Computed values

According to r2SCAN+rVV10, triclinic ReIn24As7Se24 (P1) has a cell volume per atom of 28.4 Å³/atom.
According to r2SCAN+U, monoclinic Fe4La2SrBa5O15 (Cc) (remark: the magnetic order is undecided) has a net spin moment of 0.37 Bohr magnetons per atom.
At the r2SCAN+rVV10 level, AgNb2Te4 (C2/m) shows an incompressibility of 62 GPa.
According to r2SCAN+U, the monoclinic VPrO3(010) surface (P21/c) (on: cation) (remark: with the H2O and NH3 split) has a H2O adsorption energy minus NH3 adsorption energy on a metal/metalloid cation of -0.59 eV.
At the r2SCAN meta-GGA level, antiperovskite SnCo3C (Pm-3m) shows a net spin moment of 0.58 Bohr magnetons per atom.
According to r2SCAN meta-GGA, monoclinic Ca2Ge3O8 (C2/m) has a hydrogenic donor binding energy of 71.2 meV, a hydrogenic donor radius of 10.0 Å and a static dielectric constant for point-charge screening of 10.1.
At the r2SCAN meta-GGA level, TlGd7Mo12O48 (Cm) shows an E_f of -2.56 eV/atom.
At the r2SCAN+rVV10 level, the cubic TlHo3C(210) surface (Pm-3m) shows a WF of 3.12 eV.
According to r2SCAN meta-GGA, hexagonal Mn3Hf2Si (P63/mmc) has a computed band gap of 0.00 eV.
According to r2SCAN meta-GGA, the L10 GaMn(201) surface (P4/mmm) has a WF of 4.33 eV.
At the DFT (PBEsol) level, rhombohedral RhTi9Sc8B36 (R-3m) shows a cell volume per atom of 9.0 Å³/atom.
According to r2SCAN meta-GGA, the (210) surface of Ti2Ga3 (P4/m) has a surface energy of 1.57 J/m^2.
At the G0W0@r2SCAN level, triclinic Na2Se2O7 (P-1) shows a computed Eg,dir − Eg (G0W0, no excitonic effects) of 0.13 eV.
According to r2SCANh, tetragonal Be15VSi16As32 (I-4) has a volumetric mass density of 4.12 g/cm3 and an energy above the convex hull of competing phases of 30 meV atom⁻¹.
At the r2SCAN+rVV10 level, ErZnAsO (P4/nmm) shows a modulus of elasticity in shear of 44 GPa and a Young's modulus of 114 GPa.
According to r2SCAN meta-GGA, the (110) surface of Ho3Tl5 (Cmcm) has a WF of 3.81 eV.
According to G0W0@r2SCAN, chalcopyrite cadmium silicon diarsenide (I-42d) has a computed Eg^G₀W₀ of 1.37 eV. As measured, it has a band gap of 1.6 eV (chalcopyrite, 298 K).
At the HSE06 hybrid DFT level, orthorhombic SnHgS3 (C2221) shows a computed minimum vertical gap between the valence and conduction bands of 2.06 eV and a computed E_gap with SO coupling of 2.05 eV.
At the DD-r2SCANH with spin-orbit coupling level, triclinic ZrSr4N4 (P-1) shows a computed band gap of 2.26 eV.
According to r2SCAN meta-GGA, monoclinic SrSiP2 (C2/c) has an ε_elec from r2SCAN of 7.93.
At the r2SCAN meta-GGA level, the tetragonal BaLi2Te2(103) surface (I4/mmm) shows a surface energy of 0.31 J/m^2.
At the the study of doping limits (r2SCAN+rVV10, against HSE06's band edges) level, PbIn4Te7 (Pmn21) shows an upper limit of the Fermi level under n-type doping, measured down from the CBM of 0.53 eV.
According to r2SCAN meta-GGA, monoclinic La4B2N5 (C2/m) has a volumetric mass density of 6.53 g/cm3, an energy above the convex hull of competing phases of -1 meV atom⁻¹, a cohesive energy per atom of 6.26 eV/atom and a N(EF) of 0.11 per eV per atom.
At the r2SCAN+rVV10 level, the rhombohedral Hf3Li4S8(0001) surface (R-3m) shows an electron affinity (semilocal DFT) of 3.03 eV and a semilocal IP of 4.61 eV.